Crystal & Space group & Method & Result \\
\hline
Ca6Au5As & Immm & r2SCAN meta-GGA & electronic density of states at the Fermi level N(EF) 0.41 per eV per atom \\
trigonal MgBe2P2 & P-3m1, no. 164 & r2SCAN meta-GGA & in-plane electron effective mass m*ab 0.39 m_0; effective mass of electrons along the crystallographic c axis 0.25 m_0 \\
Sc2RuP & Amm2 & r2SCAN meta-GGA & shear modulus μ 46.2 GPa; modulus of elasticity 123 GPa; Poisson's ratio (μ) 0.33; crystallographic density Dx 5.26 g/cm^3; hydrostatic bulk modulus 119 GPa; universal anisotropy index A^U 0.88 \\
orthorhombic TaClF8 & Pcca, no. 54 & r²SCAN+rVV10 & average QTAIM charge of Ta 3.28 e; average QTAIM charge of Cl 1.49 e; average QTAIM charge of F -0.60 e \\
orthorhombic La5As4Te & Immm, no. 71 & r²SCAN+rVV10 & mean atomic volume 30.2 A^3/atom \\
tetragonal Nb4NiBi2 & I4/mcm, no. 140 & r2SCAN meta-GGA & elastic tensor component C11 167 GPa; elastic tensor component C12 59.3 GPa; elastic tensor component C13 89.6 GPa; elastic tensor component C33 257 GPa; elastic tensor component C44 60.1 GPa; elastic tensor component C66 47.2 GPa \\
monoclinic TiSn(PO4)2 & P21/m, no. 11 & r²SCAN+rVV10 & energy separation between the two highest valence bands 0.00 eV \\
tetragonal Li2HfPd2 & I4/mmm, no. 139 & r2SCAN meta-GGA & electronic density of states at the Fermi level N(EF) 0.44 per eV per atom \\
monoclinic Ba2CaAl2P4 & C2/m, no. 12 & r²SCAN+rVV10 & electron effective mass along b 0.17 m_0; effective electron mass at 9° to the c direction 0.61 m_0; effective mass of electrons at an angle of 9° to the normal of the (100) plane 1.2 m_0 \\
orthorhombic LuThPt2 & Amm2, no. 38 & r2SCAN meta-GGA & width of the hyperbolic region 0.00 eV; average imaginary part of the interband relative permittivity (800–2500 nm) 35 \\
Y2Ni2Al3 & C2/m & r2SCAN meta-GGA & elastic tensor component C44 87.8 GPa; elastic tensor component C55 57.4 GPa; elastic tensor component C66 51.6 GPa; elastic tensor component C15 -3.9 GPa; elastic tensor component C25 -9.2 GPa; elastic tensor component C35 25.3 GPa \\
CaMgZn2Al & I-4m2 & r2SCAN meta-GGA & PDOS(EF) of calcium 3d orbitals per eV per atom of Ca 0.58; PDOS(EF) of zinc 3d orbitals per eV per atom of Zn 0.009; PDOS(EF) of aluminum 3p orbitals per eV per atom of Al 0.71 \\